Calculated properties

crystal	functional	remark	result
CH2(a) → CH(a) + H(a) on the Ir(211) facet	optB88-vdW//rev-vdW-DF2	the same calculation in rev-vdW-DF2 missed its lab check	activation barrier relative to the adsorbed reactant 0.57 eV
the gas-phase reaction Bi(NiPr2)3 → BiH(NiPr2)2 + iPrN=CMe2	transition-state theory on PBE0-D3(BJ)	not checked against measurements	decadic logarithm of k∞ in s⁻¹ at a temperature of 200 °C -5.7; decadic logarithm of k∞ in s⁻¹ at a temperature of 300 °C -2.4; decadic logarithm of k∞ in s⁻¹ at a temperature of 400 °C -0.1